DFT results

With MACE-MPA-0 (machine-learned potential), we obtain for Cr5Ir (P4/mmm) a bulk modulus B0 of 202 GPa.